compound & space group & case & method & remark & result & measured \\
\hline
tetragonal PdS & P4$_2$/mmc & (101)-oriented surface, 9.1 Å thick film & LDA & - & E$_{vac}$ − E$_{CBM}$ 5.52 eV & - \\
monoclinic Ti$_8$MoSi$_3$C$_3$ & Cm & intermediate defect pair & HSE06 & - & electronic density of states near the Fermi level (within about 0.4 eV) 0.390 states/eV per atom & - \\
Al2C & P-3m1 & - & PBEsol & - & electronic density of states near the Fermi level (within about 0.4 eV) 0.159 states/eV per atom & - \\
orthorhombic YCu$_4$Ga & Cmmm & - & PBEsol & - & length of lattice vector a 5.004 angstrom; unit-cell edge length b 8.629 angstrom; c-axis length 4.089 angstrom & - \\
hexagonal Pt$_5$Al & P$\bar{6}$2m & (10$\bar{1}$0)-oriented surface, 8.3 Å thick film & WC & - & vacuum work function 5.36 eV & - \\
tetragonal RbMnCl$_3$ & P4/mbm & - & PBEsol+SOC & not the ground state & largest local magnetic moment (spin contribution) 4.456 μ_B; magnitude of the largest atomic orbital magnetic moment 0.002 μ_B & RbMnCl3 (phase not stated): ordered moment 4.2 μB (for Mn, 4.2 K, from (102) magnetic line, neutron diffraction) \\
triclinic CaNb$_3$O$_8$ & P1 & Zr$_{\mathrm{Nb}}$ (site 3 of 3), 1 out of 9 & PBEsol & doubtful: it relaxed to a cell whose proportions differ from the given one's by over 8% & energy of substitution -2.73 eV & - \\
cinnabar-type HgSe & - & - & r2SCAN+D3(BJ) & - & length of lattice vector a 4.317 angstrom; c-axis length 9.809 angstrom & - \\
monoclinic TlCuTiTe$_3$ & P2$_1$/m & (010)-oriented surface, 5.8 Å thick film & PBEsol & - & electronic density of states near the Fermi level (within about 0.2 eV) 0.550 states/eV per atom & - \\
tetragonal TiCo$_2$Cu & P4/mmm & Co$_{\mathrm{Ti}}^{0}$, 32-site supercell & r2SCAN+rVV10 & doubtful & electronic density of states near the Fermi level (within about 0.4 eV) 0.548 states/eV per atom; DOS spin polarization near E$_F$ -56.19 %; net spin magnetisation per cell 12.37 μ_B; largest local magnetic moment (spin contribution) 2.149 μ_B & - \\
Ni3Sn2Sb & Cmcm & (100) surface, 17.7 Å film & MACE-MPA-0 (machine-learned potential) & - & surface energy σ 1.12 J m⁻² & - \\
rhombohedral KClF$_6$ & R$\bar{3}$ & (11$\bar{2}$0)-oriented surface, 11.2 Å thick film & TASK & - & ionization energy 8.39 eV & - \\
orthorhombic SrZn$_2$InGa & Imm2 & - & MS-PBEl & doubtful: it includes the strain energy of another functional's geometry & E$_{form}$ -0.34 eV/atom & - \\
monoclinic Ca$_2$AgBiSe$_4$ & P2/m & v$_{\mathrm{Bi}}^{0}$, 32-site supercell & SCAN+rVV10 & doubtful: the moment doesn't fit the electron count, so bands are partly filled on this k-mesh & net spin magnetisation per cell 2.197 μ_B; largest local magnetic moment (spin contribution) 0.181 μ_B & - \\
tetragonal LiYS$_2$ & I4$_1$/amd & (100)-oriented surface, 10.8 Å thick film & HSE06 & - & surface energy σ 0.47 J m⁻² & - \\
PtSeTe & P-3m1 & neutral Te-on-Pt antisite (next to 3 Se and 3 Te), 36-atom cell & r2SCAN+D3(BJ) & - & electronic density of states near the Fermi level (within about 0.4 eV) 0.329 states/eV per atom & - \\
Cu2GeSTe2 & Imm2 & - & PBEsol & - & Debye temperature Θ$_D$ from the average sound velocity 236.2 K & - \\
monoclinic Na$_6$H$_2$Cl$_3$F & Cm & - & PBEsol & - & static dielectric constant 9.4 & - \\
tetragonal Ti$_3$Pd$_5$ & P4/mmm & Hf$_{\mathrm{Ti}}$ (next to 9 Pd and 5 Ti), 1 out of 12 & PBEsol & - & electronic density of states near the Fermi level (within about 0.4 eV) 0.736 states/eV per atom & - \\
orthorhombic Ba$_5$Se$_3$STe & Imm2 & - & MACE-MPA-0 (machine-learned potential) & - & transverse elastic wave velocity in the polycrystal 2.171 km s⁻¹; Debye temperature Θ$_D$ from the average sound velocity 213.9 K & - \\
triclinic Sc$_6$Te$_5$BrS$_6$ & P$\bar{1}$ & far configuration & r2SCAN & - & shortest Br–Br distance 5.431 angstrom & - \\
hexagonal NbMo$_3$S$_4$Se$_4$ & P$\bar{6}$m2 & - & vdW-DF2 & - & electronic density of states near the Fermi level (within about 0.4 eV) 0.246 states/eV per atom; G$_H$ 21.88 GPa; VRH Young's modulus 55.96 GPa; elastic constant C$_{11}$ 146.3 GPa; elastic constant C$_{12}$ 46.20 GPa; elastic constant C$_{13}$ 9.46 GPa & - \\
tetragonal HfNb$_2$CN$_2$ & I4mm & (110)-oriented surface, 6.7 Å thick film & r2SCAN & - & surface energy σ 1.61 J m⁻² & - \\
rhombohedral InBi$_2$Te$_4$ & R$\bar{3}$m & - & r2SCAN+D3(BJ) & - & electronic density of states near the Fermi level (within about 0.4 eV) 0.325 states/eV per atom & - \\